La2WN4 (lanthanum tungsten nitride) in Fddd, at 300 K; r²SCAN; frequency at 50% cumulative lattice thermal conductivity 49 1/cm; frequency at 90% cumulative lattice thermal conductivity 136 1/cm
CoIn3 in P42/mnm, at 300 K; r²SCAN; frequency at 50% cumulative lattice thermal conductivity 34 1/cm; frequency at 90% cumulative lattice thermal conductivity 129 1/cm